Calculated properties

Ga2AlTe3 in C2/m was studied in r2SCAN+rVV10, where its electron band mass equals 0.45 mₑ.
Within r2SCAN+U, CrNbO4 in #12 is found to have an electron band mass of 2.50 mₑ.
CsAsP2Se7 in #5 was studied in r2SCAN+rVV10, where its electron band mass equals 0.49 mₑ.
Within r2SCAN+rVV10, C10H20CuN2O6 in #14 is found to have an electron band mass of 47.00 mₑ.
Within r2SCAN+U, TlMnScF6 in #149 is found to have an electron band mass of 0.71 mₑ.
Na3Li2IO6 in #12 was studied in DFT-r2SCAN, where its electron band mass equals 0.56 mₑ.
Li3Al2RhO6 in #12 was studied in DFT-r2SCAN, where its electron band mass equals 3.40 mₑ.
KNbTeO6 in #46 was studied in DFT-r2SCAN, where its electron band mass equals 1.20 mₑ.
Within DFT-r2SCAN, K2SrCeO4 in #10 is found to have an electron band mass of 34.00 mₑ.
Rb3ScBi2 in #72 was studied in r2SCAN+rVV10, where its electron band mass equals 0.34 mₑ.
TiVSe3 in #148 was studied in DFT-r2SCAN, where its electron band mass equals 2.40 mₑ.
Mn3Si3O10 in #15 was studied in r2SCAN+U, where its electron band mass equals 10.00 mₑ.
C5H9FN2O3 in #19 was studied in r2SCAN+rVV10, where its electron band mass equals 2.50 mₑ.
Within DFT-r2SCAN, Ba2CuIrO6 in #87 is found to have an electron band mass of 1.70 mₑ.
YPSe2S2 in #2 was studied in r2SCAN+rVV10, where its electron band mass equals 0.87 mₑ.
Within r2SCAN+rVV10, C10H10Cl2Cr2N2O6 in #14 is found to have an electron band mass of 5.20 mₑ.